[r²SCAN] amorphous InGaZnO4, O atom (bonded to 3 In; 3.12 Å from the defect) at interstitial H (charge -1; as a hydroxyl; nearest metals Ga at 2.4 Å, In at 2.6 Å, Ga at 2.7 Å, Zn at 2.8 Å and In at 3.3 Å) (remark: not checked against measurements; a learned potential made the glass; it may ionize in a larger cell; metals trap two of the electrons, and in HSE06 such forms are almost never as stable as charge +1; without the cell's charged background, about 0.2 eV higher per unit of positive charge; with the core hole its sign may differ): initial-state ΔBE(O 1s) vs. the O mean in the defect-free film = -0.49 eV, initial-state O 1s core-level binding energy shift relative to the same atom in the defect-free structure = 0.03 eV
[r²SCAN] a-InGaZnO (In:Ga:Zn = 1:1:4), O atom (bonded to 1 In, 1 Ga and 2 Zn; 3.28 Å from the defect) at an O vacancy holding two H (charge +2; as one H on metal and a hydroxyl; the missing O was bonded to 4 Zn; nearest metals Zn at 2.0 Å, Zn at 2.3 Å, Zn at 2.3 Å, Zn at 2.3 Å and Zn at 3.5 Å) (remark: not checked against measurements; a learned potential made the glass; without the cell's charged background, about 0.2 eV higher per unit of positive charge; with the core hole its sign may differ): initial-state ΔBE(O 1s) vs. the O mean in the defect-free film = 0.34 eV, initial-state O 1s core-level binding energy shift relative to the same atom in the defect-free structure = -0.04 eV